r²SCAN predicts that nickel substituting for silicon at the Σ5 (310)[001] symmetric tilt grain boundary in fluorite NiSi2 (substituting for Si 1.2 Å from the boundary plane, one antisite atom per 0.92 nm²) (remark: not checked against measurements) has a segregation energy relative to a substitutional site in bulk NiSi2 (negative = favorable segregation) of 0.40 eV.